Computed values

[HSE06] Si vacancy defect near the (001) Si/HfO2 interface, 1.6 Å into the Si from interface 2, the lower (001) face of Si against HfO2, at a site bonded to 4 Si (remark: one site in one model; includes a wider rearrangement of the stack; a charge may be bound only by the small cell; this method missed its lab check): -1/-2 CTL with respect to the VBM of Si = 1.02 eV, thermodynamic transition level (-1/-2), energy below the conduction band minimum of Si = 0.11 eV, thermodynamic transition level ε(-1/-2) relative to the valence band maximum of amorphous HfO2 = 3.87 eV, Ec − E(-1/-2), amorphous HfO2 = 1.69 eV
[r2SCAN+rVV10//rev-vdW-DF2] reaction Ni(iPr-amd)2* → Ni(iPr-amd)* + iPr-amd* on Al/Ni-terminated NiAl(110) precovered with 12.2 Al per nm², 1.64 nm² cell, iPr-amd: N,N'-diisopropylacetamidinate (remark: the same calculation in rev-vdW-DF2 missed its lab check on clean surfaces' barriers; the saddle has no imaginary mode on a rigid slab; the surface itself rearranges; the clean surface was searched harder than the layer; it binds differently on the clean surface): change in apparent activation energy relative to the clean surface, both measured from the gas phase = -0.90 eV
[r²SCAN] titanium disilicide (Fddd, No. 70), isolated 0.62 nm thick (010) slab, 9-atomic-layer slab, a shortest and c longest, Si termination on both sides, each cut 0.72 Å above the next Ti plane, ordered H overlayer adsorbed on the top side at a coverage of 4.9 atoms nm⁻², T = 300 K, I ∥ [10-1] (remark: not checked against measurements): width-normalised Sharvin conductance GSh/W = 2.59 G₀/nm, ballistic conductance normalised to cross-sectional area = 0.325 ×10¹⁵ S/m², area-normalized ballistic conductance relative to bulk = 0.558, (σ/τ)/(σ/τ)_bulk at equal constant τ = 0.262, fraction of the adsorbate-free film's ballistic conductance along the same lattice direction = 0.700
[HSE06 on r2SCAN geometries] non-crystalline Ga-Zn oxide of metal composition Ga:Zn = 2:1, Ga atom (with a share of the trapped electrons; neighbours O at 1.87, 1.89 and 1.92 Å; nearest metal Zn at 2.31 Å; 4.15 Å from the defect) at interstitial H (charge -1; as a hydroxyl; nearest metals Zn at 2.2 Å, Zn at 2.5 Å, Ga at 2.5 Å, Ga at 2.7 Å and Ga at 2.7 Å) (remark: such values missed their lab check; a learned potential made the glass; the structure isn't a minimum in HSE06; metals trap two of the electrons; includes a lasting rearrangement of the glass): C_Q (e²qQ/h) of ⁷¹Ga = -34.7 MHz, quadrupole asymmetry parameter η = 0.19
[ωB97X-D3(BJ)] Br + Si(OCH3)4 → HBr + Si(OCH2)(OCH3)3 (abstraction, gas phase): d(Br–H) of the new bond in the second product = 1.42 Å, Mayer bond order (MBO) of the newly formed Br–H bond in the second product = 0.99, q_Hirshfeld(Br) in product 2 = -0.10 e
[ωB97M-V//r2SCAN+rVV10] F-terminated bixbyite In2O3(111) (3.4 F nm⁻²), ligand transfer F* + AlH(CH3)2 → H* + AlF(CH3)2, which hands H to a top In atom (originally bonded to 3 O and 3 F), cell area 1.78 nm² (remark: not checked against measurements): reaction energy ΔE = E(separated products) − E(separated reactants) = -0.26 eV, reaction energy to the adsorbed products, referenced to the separated reactants, excluding desorption = -1.71 eV, reaction energy of the product desorption step = 1.45 eV
[rev-vdW-DF2//r2SCAN+rVV10] MgCl2(s) (R-3m), etch reaction MgCl2(s) + CNCH3(g) → MgCl2(CNCH3)(g) (remark: only r2SCAN+rVV10 has a lab check's verdict): ΔE_overall per atom removed = 1.39 eV
[rev-vdW-DF2//r2SCAN+rVV10] diamond(111) surface with a full monolayer of H, one per top C atom, etch step (*C)3CH + HF(g) → (*C)2CHF + *CH (HF breaking the C-C back bond), in-plane cell area of 0.88 nm² (remark: not checked against measurements): initial-state adsorption energy Ead (negative for binding) = -0.10 eV, reaction energy from separated reactants to product = 5.01 eV
[LAK on r2SCAN geometries] amorphous oxide with a metal composition of In:Ga:Zn = 3:2:1, O atom (bonded to 3 In; 2.74 Å from the defect) at an O vacancy holding two H (charge 0; as two H on metals; the missing O was bonded to 2 In and 2 Ga; nearest metals Ga at 1.6 Å, Ga at 1.9 Å, In at 2.9 Å, In at 3.4 Å and In at 3.5 Å) (remark: such values missed their lab check; a learned potential made the glass; includes a lasting rearrangement of the glass): ¹⁷O quadrupolar coupling constant C_Q = 5.82 MHz
[HSE06-D3(BJ)//r2SCAN+rVV10] six-coordinated surface site of ScF3(100), reaction Sc(OCH3)* + 2 F* → Sc vacancy + ScF2(OCH3)(g) at a top Sc atom (originally bonded to 6 F), cell area 1.62 nm² (remark: not checked against measurements; includes a rearrangement of the surface; the vacancy's form may be peculiar to r2SCAN+rVV10): desorption energy of the volatile etch product = 5.13 eV
[HSE06 on r2SCAN+rVV10 geometries] orthorhombic antipolar Hf0.5Zr0.5O2 (space group No. 61, Pbca) containing lanthanum on 6.25% and tantalum on 6.25% of its cation sites, coherent with the (001) plane of the polar phase at 0% biaxial strain, in its own most stable orientation, one SQS supercell (Hf14Zr14La2Ta2O64) (remark: not checked against measurements): highest occupied level relative to that of the polar Pca2_1 film, aligned at the anions = -0.04 eV, CBO with respect to the polar Pca21 film, aligned at the anions = -0.11 eV
[optB88-vdW on rev-vdW-DF2 geometries] bare m-ZrO2(001) surface, ordered monolayer of the amine C18H39N (R-NH2 → RNH2*, R = octadecyl) (remark: this kind of calculation missed its lab check; at one density or more, includes a rearrangement of the surface): optimal packing density in terms of energy per molecule, comparing 2.48 and 3.73 = 3.73 molecules/nm²
[r²SCAN] non-crystalline Ga-Zn oxide of metal composition Ga:Zn = 5:1, Zn atom (bonded to 4 O at 1.97 to 2.07 Å), quenched structure 4, no defects (remark: such values missed their lab check; a learned potential made the glass): ⁶⁷Zn NMR quadrupolar coupling parameter C_Q = -11.5 MHz, quadrupole asymmetry parameter η = 0.63
[r2SCAN+rVV10] amorphous GeSe2 network, reaction Ge-Se + NH3 → Ge-NH2 + H-Se of one molecule with one Ge-Se bond, one bond chosen as representative, 2.4 Å long, coordination 4 Se at the attacked Ge and 2 Ge at the leaving Se, angle at that Se 101° (remark: this method missed its lab check on reaction energies; a learned potential made the glass): Gibbs energy of reaction ΔrG (25 °C, all partial pressures 1 bar) = 1.31 eV, Gibbs energy of reaction ΔrG (400 °C, all partial pressures 1 bar) = 1.86 eV, Gibbs energy of reaction ΔrG (900 °C, all partial pressures 1 bar) = 2.53 eV
[HSE06-D3(BJ) on r2SCAN+rVV10 geometries] bilayer of H-MoSTe (S-Mo-Te from the bottom) midway between AbA BaB and AbA CbC stacking, bottom-up stacking notation, uppercase anions (remark: not checked against measurements; rough, as the gap is nearly or fully closed; sensitive to the layer spacing, which this method didn't relax): total energy relative to the AbA BaB configuration = 41.53 meV per unit cell
[PBE0-D3(BJ)/SMD//B3LYP-D4 with 12 explicit outer waters] ligand exchange reaction [Ti(H2O)6]³⁺ + C2H3O2⁻ → [Ti(C2H3O2)(H2O)5]²⁺ + H2O in water, ligand, in any protonation state: acetate (remark: the same calculation in ωB97M-V/SMD missed its lab check; the method's mean absolute error on like measurements is 3.3 log units): decadic logarithm of the complexation constant at 25 °C = 2.6